First-principles data

With rev-vdW-DF2, we obtain for a sheet of HfSnS2Se2 (P2/m) (1 layer) a density of states within about 0.2 eV of the Fermi level of 0.201 states/eV per atom. Calculations on a thin (101)-oriented layer of AlTh$_2$ (thickness ≈ 11 Å, La substituted for the outermost Th) with PBEsol yield a work function of 2.94 eV. Calculations on TaTiSi$_2$ (11$\bar{2}$0) (#187) (5.8 Å thick) with MS2 yield a work function of 3.49 eV. Calculations on NbTiO$_4$ (100) (#119) (7.9 Å thick) with PBEsol (remark: doubtful) yield a density of states within about 0.2 eV of the Fermi level of 0.275 states/eV per atom. Calculations on a sheet of Ge4S2SeTe (Pm) (1 layer) with LDA yield a computed band gap of 0.37 eV. With PBE, we obtain for neutral lithium at an interstitial site in hexagonal ZnSe (supercell of 36 atoms, under selenium-rich conditions) (remark: doubtful) a formation energy of 0.47 eV. With vdW-DF-C09, we obtain for a sheet of GeBi2SeTe3 (R3m) (1 layer) (remark: doubtful) an electron affinity of 4.38 eV. Calculations on a sheet of Ge2CO2 (I-4m2) (5 layers) with HSE06@PBE yield a computed smallest direct gap of 2.797 eV. Calculations on ordered Sn$_{0.5}$Ge$_{0.5}$O$_2$ (100) (#65) (6.5 Å thick) with PBEsol yield an ionization potential of 8.18 eV. Calculations on CsNaF2 (R-3m) with PBE yield a static dielectric constant of 11.4. Calculations on a neutral gallium-on-selenium antisite in a sheet of GaSe (calculated in a cell of 36 atoms) with r2SCAN yield a net spin moment of the cell of 1 μB and a largest spin moment on one atom of 0.171 μB. With LDA, we obtain for InAl$_2$ScN$_4$ (#47) (remark: doubtful) a hole mass (harmonic mean over directions) of 0.507 m_e. With PET-OMAD-S (machine-learned potential), we obtain for ordered Hf$_{0.5}$Zr$_{0.5}$N (#187) a bulk modulus of 235 GPa. Calculations on SnCu$_2$S$_3$ (010) (#9) (17.5 Å thick) with PBE yield an electron affinity of 4.90 eV. Calculations on gallium at the germanium position in alpha-quartz GeO$_2$ (11.1% Ga doping) with PBEsol (remark: doubtful: this method may have relaxed the cell to another structure than the given one) yield a computed widest gap near the Fermi level of 3.176 eV and a computed gap between filled and empty levels of 0.000 eV. Measurements on undoped GeO2 (hexagonal, quartz type, P3121) find a band gap of 6.6 eV. With PBE, we obtain for antimony at the silicon position in MnP-type PdSi (substituted fraction x = 1/16) (remark: doubtful: it includes the strain energy of another functional's geometry) a substitution energy of 1.20 eV.